Q: What does r2SCAN+rVV10 give for C13H10O5 [P-1]?
A: The volume is 9.6 Å³/atom.

Task: estimate the r2SCAN result for SrIrGa4 [Pmma].
Answer: volume 19.5 Å³/atom

Q: What does r2SCAN give for Zr2Au6Zn [C2/m]?
A: The volume is 18.2 Å³/atom.

Q: What does r2SCAN give for Cu2Ag3Zn7 [P2/m]?
A: The volume is 14.8 Å³/atom.